First-principles data

1. Na2HgBr4 in Cmmm, no. 65, V_{Br}^0 (5-fold site), 28-atom cell, from the pure elements: r2SCAN+D4 formation energy E_f 2.94 eV
2. ZrPtIn in F-43m, no. 216, V_{Pt}^0, 24-atom cell, from the pure elements: PET-MAD-S 1.6 (machine-learned potential) formation energy E_f 3.65 eV
3. Pb6SnSe4Te3 in Cm, neutral Pb vacancy (site 1 of 6), 42-atom cell, from the pure elements: HSE06 hybrid DFT (remark: doubtful: it includes the strain energy of another functional's geometry) formation energy E_f 2.15 eV
4. ordered Ge1.75Si0.25C in P3m1, no. 156, V_{Ge}^0 (site 2 of 7), 36-atom cell, from the pure elements: DFT (PBEsol) formation energy E_f -2.07 eV